Task: estimate the PBEsol on HSE06 geometries result for a gallium–chromium defect pair (Ga_Si–Cr_i) in diamond cubic silicon (charge +1, spin 2, about Cs symmetry, nucleus: Cr with 1 Ga at 2.46 Å and 9 Si at 2.52 to 2.82 Å, part of the defect and with the most spin) (remark: transition-metal guests' couplings missed their lab check; the orbital term is left out, and may be large).
Answer: isotropic component of the chromium-53 hyperfine tensor 14.2 MHz and ⁵³Cr dipolar hyperfine coupling A_dip (A∥ = A_iso + 2A_dip) -2.31 MHz

Q: What does DD-PBE0 on HSE06 geometries give for a chromium substitutional on hafnium (Cr_Hf) in ordered Hf0.5Zr0.5O2 in Pc, monoclinic (polar orthorhombic phase, Hf and Zr in alternate (001) planes, charge +1, spin 1/2, about C1 symmetry, nucleus: Cr with 6 O at 1.61 to 2.13 Å, part of the defect and with the most spin) (remark: transition-metal guests' couplings missed their lab check; may be spin-contaminated; the orbital term is left out, and may be large)?
A: The isotropic component of the chromium-53 hyperfine tensor is 27.4 MHz and the ⁵³Cr dipolar hyperfine coupling A_dip (A∥ = A_iso + 2A_dip) is 27.1 MHz.